First-principles data

According to r²SCAN, As2 P1 Zr3 (#164) has a number of electrons in occupied 4d states per Zr atom of 3.1, an occupied Zr 4d band centre relative to EF of -3.43 eV, a number of electrons in occupied 4s states per As atom of 1.5, an occupied As 4s band centre relative to EF of -11.96 eV, a number of electrons in occupied 4p states per As atom of 3.8 and an occupied As 4p band centre relative to EF of -3.99 eV. At the r²SCAN+rVV10 level, P2 S6 Sn1 (#146) shows an ab-plane effective electron mass of 0.42 m_0 and an electron effective mass along c of 0.95 m_0. According to r²SCAN, Y6GaP2Se3 (C2/m) has a number of electrons in occupied 4d states per Y atom of 2.0, a number of electrons in occupied 4s states per Ga atom of 1.2, an occupied Ga 4s band centre relative to EF of -6.07 eV, a number of electrons in occupied 4p states per Ga atom of 2.5, an occupied Ga 4p band centre relative to EF of -1.16 eV and a number of electrons in occupied 3p states per P atom of 4.0. According to r²SCAN, F12 Mg1 Rb2 Zn3 (#166) has a magnitude of e²qQ/h at the Mg site of 2.92 MHz, a highest Mg NQR frequency of 0.875 MHz, an EFG Vzz (Zn) of -0.75 ×10²¹ V/m², a Zn quadrupolar asymmetry parameter ηQ of 0.26, a magnitude of e²qQ/h at the Zn site of 2.20 MHz and a highest Zn NQR frequency of 0.653 MHz. At the r²SCAN level, Cr1 Te6 Ti3 (#148) shows a Fermi-level DOS projected onto Cr 3d orbitals (per eV per Cr atom) of 0.65, a Fermi-level DOS projected onto Ti 3d orbitals (per eV per Ti atom) of 1.24, a Fermi-level DOS projected onto Te 5s orbitals (per eV per Te atom) of 0.028 and a Fermi-level DOS projected onto Te 5p orbitals (per eV per Te atom) of 0.16. According to r²SCAN, Cu4 La1 P2 (#166) has an interband contribution to ε2 at 3 eV of 13 and an interband contribution to ε2 at 5 eV of 8.6. At the r²SCAN level, Pd7 Sb2 Sr3 (#10) shows an average interband ε₂ between 800 and 2500 nm of 27. At the r²SCAN level, In1 Rh2 Te1 (#14) shows a Fermi-level density of states of 0.30 per eV per atom. According to r²SCAN, As1 Pd5 Zn1 (#123) has a single-crystal elastic constant C11 of 221 GPa, a single-crystal elastic constant C12 of 136 GPa, a single-crystal elastic constant C13 of 137 GPa, a single-crystal elastic constant C33 of 217 GPa, a single-crystal elastic constant C44 of 69.2 GPa and a single-crystal elastic constant C66 of 74.4 GPa. According to r²SCAN, Ge2 Ni2 Zr1 (#129) has an EFG Vzz (Zr) of 4.96 ×10²¹ V/m², a Zr quadrupolar asymmetry parameter ηQ of 0.00, a magnitude of e²qQ/h at the Zr site of 21.1 MHz and a highest Zr NQR frequency of 6.33 MHz. At the r²SCAN level, Ir4 La2 Sn3 Zn1 (#115) shows an average volume of lanthanum atoms by Bader partitioning of 21.8 Å3, an average volume of iridium atoms by Bader partitioning of 24.7 Å3, an average volume of zinc atoms by Bader partitioning of 14.1 Å3 and an average volume of tin atoms by Bader partitioning of 18.6 Å3. According to r²SCAN, As2 Bi1 P1 Zr4 (#187) has a colour parameter L* of 77, a redness (a*) of 1, a CIELAB b* (+ yellow, − blue) of 7 and a metric chroma C*ab of 7. According to r²SCAN, Al8 Co2 Sm1 (#55) has a resistivity–mean free path product along the worst axis of 58.3 ×10⁻¹⁶ Ω m². According to r²SCAN, CuMn2Se2S2 (F-43m) has an EFG Vzz (Mn) of 0.02 ×10²¹ V/m², an EFG Vzz (Se) of -1.12 ×10²¹ V/m², a Se quadrupolar asymmetry parameter ηQ of 0.00, an EFG Vzz (S) of 1.93 ×10²¹ V/m², a S quadrupolar asymmetry parameter ηQ of 0.00 and a magnitude of e²qQ/h at the S site of 3.24 MHz. At the r²SCAN level, O23 Rb6 Si10 (#38) shows an average Bader charge of Rb of 0.89 e, an average Bader charge of Si of 3.33 e and an average Bader charge of O of -1.68 e. At the r²SCAN level, B6 Fe1 Sc2 (#55) shows an interband contribution to ε2 at 0.5 eV of 24, an interband contribution to ε2 at 0.75 eV of 20, an interband contribution to ε2 at 1 eV of 20, an interband contribution to ε2 at 1.25 eV of 17, an interband contribution to ε2 at 1.5 eV of 22 and an interband contribution to ε2 at 2 eV of 18. According to HSE06, hilgenstockite (tetracalcium diphosphate monoxide) has a calculated direct band gap of 6.19 eV and a calculated band gap including spin-orbit coupling of 6.19 eV. At the r²SCAN level, Co3 Fe2 Pt1 (#2) shows a Pt local moment of 0.37 μ_B. According to r²SCAN+rVV10 shifted to the HSE06 gap, K2 P2 S6 (#71) has an index of refraction for a-polarized light (589 nm) of 2.30, a refractive index along the b axis at 589 nm of 2.05 and a refractive index along the c axis at 589 nm of 2.27. At the HSE06 level, O5 Sr1 V2 (#59) shows a largest unsigned sphere-projected magnetic moment among vanadium sites of 0.71 μ_B. At the r²SCAN+rVV10 shifted to the HSE06 gap level, Ac1 Na2 Pu1 Se4 (#10) shows a calculated absorption onset energy minus bandgap of 0.30 eV, a photon energy hν at the 10 per micron onset of direct absorption of 2.63 eV, an optical absorption coefficient for vertical transitions at a wavelength of 589 nm of 0.00 per μm and an ideal solar conversion efficiency of a 0.5 micron thick PV cell without phonon-assisted absorption of 12.0 %. At the r²SCAN level, Al3 W1 (#12) shows a density of states at the Fermi level with spin-orbit coupling of 0.04 per eV per atom and a cohesive energy with SOC of 4.78 eV per atom. According to r²SCAN+rVV10, C6H8N4 (#33) has a hole eff. mass (b direction) of 1.4 m_0, a hole effective mass along [001] of 2.6 m_0 and a hole effective mass along the a axis of 32 m_0. At the r²SCAN level, As1 S3 Sc6 Se2 (#12) shows a shear modulus of 56.0 GPa, a Young's modulus E of 141 GPa, a Poisson ratio of 0.26, a crystallographic density Dx of 4.36 g/cm3, a bulk modulus (K) of 95.9 GPa and a Ranganathan–Ostoja-Starzewski anisotropy index of 0.90.